Calculated properties

At the rev-vdW-DF2//r²SCAN+rVV10 level, the reaction Mo(CO)2(NO)* + H2 → Mo(CO)(NO)(H2)* + CO on TiN(111), with a full layer of O in the places of the next N, and H on one O in three, carrying the product of O-H* + Mo(MeCp)(CO)2(NO) → O-Mo(CO)2(NO)* + MeCpH (0.93 nm² of surface per supercell) (remark: not checked against measurements) shows a reaction energy (from the separated reactants to the adsorbed products) of 1.02 eV, a reaction energy (from the separated reactants to the separated products) of 1.23 eV and a desorption energy of the gaseous product of 0.20 eV. According to transition-state theory on HSE06-D3(BJ)//r²SCAN+rVV10, the reaction WCl4* + H2 → WHCl3* + HCl on methyl-terminated amorphous SiO2 (model SiOCH, 2.8 Si-CH3 nm⁻² and 1.4 OH nm⁻²) with WCl5 chemisorbed via O-H* + WCl5 → O-WCl4* + HCl (10 Pa gas pressure, 1.45 nm² cell) (remark: not checked against measurements; one patch of a glass that a learned potential made; the reference surface relaxed to a lower form; the slab may have a lower form) has a log10 of the net rate per site in s⁻¹, ignoring competing reactions (150 °C) of -8.6, a log10 of the net rate per site in s⁻¹, ignoring competing reactions (250 °C) of -6.5, a log10 of the net rate per site in s⁻¹, ignoring competing reactions (350 °C) of -5.1 and a log10 of the net rate per site in s⁻¹, ignoring competing reactions (450 °C) of -4.0. According to rev-vdW-DF2//r²SCAN+rVV10, the reaction [C2H5O]* + MoO2Cl2 → Cl* + [C2H5O]MoO2Cl at a full inhibitor layer of ethanol (bound by EtOH + OH* → C2H5O* + H2O; 3.4 per nm²) on amorphous MoO3 with 4.1 OH per nm² (a model of molybdenum's native oxide) (1.46 nm² cell) (remark: not checked against measurements; one patch of a glass that a learned potential made) has a reaction energy (from the separated reactants to the adsorbed products) of -0.51 eV and a reaction energy (from the separated reactants to the separated products) of 0.14 eV. At the optB88-vdW//r²SCAN+rVV10 level, the reaction N-H* + Ir(MeCp)(chd) → N-Ir(MeCp)(chd·H)* (Ir(MeCp)(chd) = (1,3-cyclohexadiene)(methylcyclopentadienyl)iridium) on amorphous Si3N4, surface groups: 4.3 NH2/nm² + 4.3 NH/nm² (1.16 nm² of surface per supercell) (remark: not checked against measurements; its edge-sharing tetrahedra may be unusually reactive; one patch of a glass that a learned potential made; the slab has a lower form) shows a reaction energy (from the separated reactants to the adsorbed products, with the surface annealed) of -0.22 eV. At the optB88-vdW//r²SCAN+rVV10 level, the reaction Al(iBu)3 → C12H26Al* + H* (by C-H scission; Al(iBu)3 = triisobutylaluminium) at a full inhibitor layer of (dimethylamino)trimethylsilane (bound by SiMe3(NMe2) → SiC5H14N* + ½ H2; 2.0 per nm²) on bare W(110) surface (1.48 nm² of surface per supercell) (remark: not checked against measurements; the inhibitors move aside, over an unknown barrier) shows a transition-state energy (relative to the separated reactants) of 0.57 eV, an activation barrier (from the adsorbed state) of 1.63 eV, a shift of the transition-state energy by the inhibitor (inhibited less uninhibited surface, each at its best site) of 2.66 eV and a reaction energy (from the separated reactants to the adsorbed products) of -0.41 eV. According to transition-state theory on optB88-vdW//r²SCAN+rVV10, (1-ethyl-1,4-cyclohexadiene)(ethylbenzene)ruthenium adsorbed on a full inhibitor layer of 3-hexyne (bound by hexyne → C6H9* + ½ H2; 2.7 per nm²), less one molecule per cell, on bare Cu(111) (1.48 nm² cell) (remark: not checked against measurements; with estimated vibrations) has a Arrhenius activation energy of molecular desorption (250 °C) of 1.16 eV, a log10 of the rate constant of molecular desorption in s⁻¹ (150 °C) of 5.2, a log10 of the rate constant of molecular desorption in s⁻¹ (250 °C) of 7.9 and a log10 of the rate constant of molecular desorption in s⁻¹ (350 °C) of 9.7. According to transition-state theory on optB88-vdW//r²SCAN+rVV10, tricarbonyl(2,3-dimethylbutadiene)ruthenium adsorbed on unpassivated a-HfO2 slab without adsorbates (1.19 nm² of surface per supercell) (remark: not checked against measurements; one patch of a glass that a learned potential made) has a Arrhenius activation energy of molecular desorption (250 °C) of 1.19 eV, a log10 of the rate constant of molecular desorption in s⁻¹ (150 °C) of 4.5, a log10 of the rate constant of molecular desorption in s⁻¹ (250 °C) of 7.3, a log10 of the rate constant of molecular desorption in s⁻¹ (350 °C) of 9.1 and a log10 of the rate constant of molecular desorption in s⁻¹ (450 °C) of 10.4. At the rev-vdW-DF2//r²SCAN+rVV10 level, tetrakis(dimethylamido)hafnium adsorbed on a full inhibitor layer of butylphosphonic acid (bound by BuPO3H2 → PC4H10O3* + ½ H2; 5.4 per nm²), less one molecule per cell, on bare Co(0001) surface (1.47 nm² of surface per supercell) (remark: not checked against measurements) shows a molecular adsorption energy (negative if bound) of -0.61 eV. At the optB88-vdW//r²SCAN+rVV10 level, bis(ethylcyclopentadienyl)manganese adsorbed on bare Ru(0001) surface (1.01 nm² of surface per supercell) (remark: not checked against measurements; crowded by its periodic images; the adsorbed molecule has a nearly broken bond; the gas's spin state is unsure) shows a molecular adsorption energy (negative if bound) of -4.07 eV. According to optB88-vdW//r²SCAN+rVV10, MoO2Cl2 adsorbed on a full inhibitor layer of (dimethylamino)dimethyl(3,3,3-trifluoropropyl)silane (bound by SiMe2(C2H4CF3)(NMe2) → SiC7H15NF3* + ½ H2; 2.0 per nm²) on bare Mo(110) (1.54 nm² cell) (remark: not checked against measurements; the adsorbed precursor is ionized, so this holds only at about one per cell) has a molecular adsorption energy (negative if bound) of -0.93 eV. According to rev-vdW-DF2//r²SCAN+rVV10, (cyclopentadienyl)indium adsorbed on a full inhibitor layer of aniline (bound by aniline + OH* → C6H6N* + H2O; 4.5 per nm²), less one molecule per cell, on amorphous Al2O3 with 7.2 OH/nm² (1.11 nm² of surface per supercell) (remark: not checked against measurements; one patch of a glass that a learned potential made; the slab has a lower form) has a molecular adsorption energy (negative if bound) of -0.39 eV. According to r²SCAN+rVV10, an inhibitor layer of (dimethylamino)trimethylsilane (bound by SiMe3(NMe2) → SiC5H14N* + ½ H2) on distorted cubic TaN(100), bare (inhibitor coverage 0.6 nm⁻² (molecules), 1.54 nm² cell) (remark: its electronic state is in doubt) has a fraction of the surface covered by the molecules' van der Waals spheres of 0.28, a diameter of the widest opening of 9.7 Å and a mean height of the molecules' top atoms above the surface of 4.9 Å. At the transition-state theory on rev-vdW-DF2//r²SCAN+rVV10 (no better than guessing on published processes) level, the initial uptake of tricarbonyl(trimethylenemethane)ruthenium with no inhibitor on Si(100)-(2×1) in which every dimer bears one OH and one H, with the OH lined up on the same side of the row, compared with amorphous SiO2 at 4.1 OH per nm² (P_prec = 10 Pa) (remark: this method missed its lab check on sticking probabilities; first steps on ideal surfaces, not a film's selectivity; one patch of a glass that a learned potential made; the limits are for a further step that takes 1 s or no time; the reference surface relaxed to a lower form; the slab has a lower form; this approach missed its lab check on selectivity) shows a lower limit of log10 of the uptake rate on hydroxylated Si over that on SiO2 (150 °C) of -5.0, a lower limit of log10 of the uptake rate on hydroxylated Si over that on SiO2 (250 °C) of -6.6, a lower limit of log10 of the uptake rate on hydroxylated Si over that on SiO2 (350 °C) of -6.9, a upper limit of log10 of the uptake rate on hydroxylated Si over that on SiO2 (150 °C) of -2.7, a upper limit of log10 of the uptake rate on hydroxylated Si over that on SiO2 (250 °C) of 0.1 and a upper limit of log10 of the uptake rate on hydroxylated Si over that on SiO2 (350 °C) of 2.2. According to transition-state theory on rev-vdW-DF2//r²SCAN+rVV10, the reaction MoH(C5H5)2* + H2 → MoH2(C5H5)2* + H* (with that H on an atom that held the fragment, and then MoC10H12 leaves to the gas) on amorphous Ta2O5 at 4.7 OH·nm⁻² bearing the O-MoH(C5H5)2* species left when Cp2MoH2 reacts with O-H* and gives off H2 (10 Pa gas pressure, 1.27 nm² cell) (remark: not checked against measurements; a lower path may exist; an upper limit; one patch of a glass that a learned potential made; the precursor's own reaction is doubtful; the slab has a lower form) has a log10 of the net rate per site in s⁻¹, ignoring competing reactions (150 °C) of -10.0, a log10 of the net rate per site in s⁻¹, ignoring competing reactions (250 °C) of -7.4, a log10 of the net rate per site in s⁻¹, ignoring competing reactions (350 °C) of -5.6 and a log10 of the net rate per site in s⁻¹, ignoring competing reactions (450 °C) of -4.3. According to transition-state theory on rev-vdW-DF2//r²SCAN+rVV10, the reaction MoCl5 → MoCl4* + Cl* at a full inhibitor layer of ethanol (bound by EtOH → C2H5O* + H*; 5.1 per nm²) on bare C54 TiSi2(001) surface (10 Pa gas pressure, 1.57 nm² cell) (remark: not checked against measurements; from a constrained structure, not a true saddle; the adsorbed precursor is ionized, so this holds only at about one per cell; the inhibitors move aside, over an unknown barrier; the product can fall back, so it assumes a further step that takes 1 s; the slab has a lower form; the top may be a constrained point on the way into the layer; with estimated vibrations) has a log10 of the net rate per site in s⁻¹, ignoring competing reactions (250 °C) of 2.1, a log10 of the net rate per site in s⁻¹, ignoring competing reactions (400 °C) of -1.4 and a log10 of the net rate per site in s⁻¹, ignoring competing reactions (550 °C) of -3.6. At the transition-state theory on HSE06-D3(BJ)//r²SCAN+rVV10 level, the reaction O-[C3H9Si]* + Ru(EtCp)2 → O-Ru(EtCp)* + [C3H9Si]EtCp (Ru(EtCp)2 = bis(ethylcyclopentadienyl)ruthenium) at a full inhibitor layer of (dimethylamino)trimethylsilane (bound by SiMe3(NMe2) + H* → SiC3H9* + C2H7N; 2.5 per nm²) on NH2/OH/NH-terminated amorphous Si2N2O (1.7, 3.4 and 3.4 groups/nm², respectively) (10 Pa gas pressure, 1.18 nm² cell) (remark: not checked against measurements; from a constrained structure, not a true saddle; its edge-sharing tetrahedra may be unusually reactive; one patch of a glass that a learned potential made; the slab has a lower form; with estimated vibrations) shows a log10 of the rate constant of the reaction from the adsorbed state in s⁻¹ (250 °C) of -40.7. According to optB88-vdW//r²SCAN+rVV10, tricarbonyl(trimethylenemethane)ruthenium adsorbed on a full inhibitor layer of aniline (bound by aniline → C6H6N* + ½ H2; 3.0 per nm²) on bare Rh(111) surface (0.99 nm² of surface per supercell) (remark: not checked against measurements; its electronic state is in doubt; r2SCAN+rVV10's magnetism here may be an artefact) has a molecular adsorption energy (negative if bound) of -0.91 eV. According to transition-state theory on r²SCAN+rVV10, the reaction [C4H9S]* + MoO2Cl2 → Cl* + [C4H9S]MoO2Cl at a full inhibitor layer of butanethiol (bound by BuSH + OH* → C4H9S* + H2O; 5.7 per nm²), less one molecule per cell, on (0001) surface of wurtzite CoO bearing 5.7 bridging OH groups per square nanometre, representing cobalt native oxide (10 Pa gas pressure, 1.40 nm² cell) (remark: not checked against measurements; from a constrained structure, not a true saddle; its electronic state is in doubt; other bonds change too; the separated products may be too high; the top may be a constrained point on the way into the layer; with estimated vibrations) has a log10 of the net rate per site in s⁻¹, ignoring competing reactions (250 °C) of -6.0, a log10 of the net rate per site in s⁻¹, ignoring competing reactions (400 °C) of -4.8 and a log10 of the net rate per site in s⁻¹, ignoring competing reactions (550 °C) of -4.0.